{"formula": "pseudobrookite-type Ti3O5", "case": "(0 0 1) slab, t_film = 14.6 Å", "xc": "r²SCAN", "remark": "doubtful: it includes the strain energy of another functional's geometry", "surface energy per unit area [J m⁻²]": 1.19}
{"formula": "AlInP2", "sg": "#160", "case": "(11-20) slab, t_film = 4.0 Å", "xc": "PET-OMAD-S (machine-learned potential)", "surface energy per unit area [J m⁻²]": 0.68}
{"formula": "MnRuP2", "sg": "Pmn21", "case": "(100) surface, 5.9 Å film", "xc": "GGA-PBEsol", "remark": "doubtful", "surface energy per unit area [J m⁻²]": 2.13}
{"formula": "CdPbTe2", "sg": "#166", "case": "(11-20) slab, t_film = 6.6 Å", "xc": "GGA-PBEsol", "surface energy per unit area [J m⁻²]": 0.45}